We ran r2SCAN+rVV10 on a neutral Si atom on Ge's site in clean germanium (001) surface with a 2×1 reconstruction (A = 1.28 nm² per surface cell) and found that its average Si–host bond length in the topmost atomic layer is 2.41 Å, its average bond distance ⟨r⟩ to the surrounding host atoms for Si in the second atomic plane is 2.43 Å, its mean length of the Si atom's bonds to the host (in the third atomic layer (between the dimer rows)) is 2.43 Å, its mean length of the Si atom's bonds to the host (in the third atomic layer (under a dimer row)) is 2.41 Å, its mean length of the Si atom's bonds to the host (in the fourth atomic layer (between the dimer rows)) is 2.43 Å and its mean length of the Si atom's bonds to the host (in the fourth atomic layer (under a dimer row)) is 2.39 Å. We ran r2SCAN+rVV10 on the reaction Si (adatom) + As (top layer) → Si (top layer) + As (adatom) (incorporation of an adatom) on clean Si(001)-2×1 terminated by a monolayer of As (A = 2.36 nm² per surface cell) and found that its d_avg(Si–host) for the Si adatom's bonds is 2.36 Å and its avg. Si-host bond distance (top-layer site) is 2.38 Å. We ran r2SCAN+rVV10 on the reaction Si (adatom) + Al (top layer) → Si (top layer) + Al (adatom) (incorporation of an adatom) on clean AlN(10-10) (1.23 nm² cell) and found that its d_avg(Si–host) for the Si adatom's bonds is 2.22 Å and its avg. Si-host bond distance (top-layer site) is 2.04 Å. We ran r2SCAN+rVV10 on the reaction Si (adatom) + In (top layer) → Si (top layer) + In (adatom) (incorporation of an adatom) on clean (11-20) face of InN (A = 1.40 nm² per surface cell) (remark: includes a rearrangement of the surface) and found that its avg. Si-host bond distance (top-layer site) is 1.68 Å. We ran r2SCAN+rVV10 on a neutral Si atom on Ga's site in clean GaN(0001) 2x2, Ga adatom model (A = 1.05 nm² per surface cell) (remark: the polar slab has an unscreened field) and found that its mean length of the Si atom's bonds to the host (in an adatom's place) is 2.46 Å, its mean length of the Si atom's bonds to the host (in the top atomic layer (a site that bears an adatom)) is 1.96 Å, its mean length of the Si atom's bonds to the host (in the top atomic layer (a threefold site)) is 1.79 Å, its ⟨d(Si–host)⟩ for Si in atomic layer 3 is 1.77 Å and its mean length of the Si atom's bonds to the host (in the fifth atomic layer) is 1.77 Å.